Computed values

the reaction Mo((CH3)3CN)2(CH3NCH2)(N(CH3)2)* → Mo((CH3)3CN)2(N(CH3)2)* + CH3NCH2* on Mo(321) by harmonic transition-state theory on r2SCAN+rVV10//rev-vdW-DF2 (remark: the same calculation in rev-vdW-DF2 missed its lab check on barriers) => log10 k_fwd (s⁻¹) at 200 °C 7.1, log10 k_fwd (s⁻¹) at 300 °C 8.1, log10 k_fwd (s⁻¹) at 400 °C 8.8, log10 of the reverse rate constant in s⁻¹ at 300 °C, per site at unit coverages -6.2
HF* → F* + H* on F-precovered Ru(0001) (9.8 F atoms/nm²), surface cell area 1.02 nm² by harmonic transition-state theory on RPBE//rev-vdW-DF2 (remark: an adsorbed state may be short-lived; the barrier may be too high, as the path starts above the reactants' lowest state; the layer rearranges into a higher form than its reference, and a lower one may exist) => log10 k_fwd (s⁻¹) at 200 °C -3.0, log10 k_fwd (s⁻¹) at 300 °C -0.1, log10 k_fwd (s⁻¹) at 400 °C 1.9
dissociation of adsorbed O₃ into adsorbed O₂ and O on O-precovered Rh(111) (9.9 O atoms per nm²), surface cell area 1.01 nm² by harmonic transition-state theory on rev-vdW-DF2 (remark: this method missed its lab check on clean surfaces' barriers; the layer rearranges into a higher form than its reference, and a lower one may exist; it may split as it lands; the saddle has no imaginary mode on a rigid slab; the search may have missed a lower arrangement of the layer) => log10 k_fwd (s⁻¹) at 200 °C 10.6, log10 k_fwd (s⁻¹) at 300 °C 11.0, log10 k_fwd (s⁻¹) at 400 °C 11.2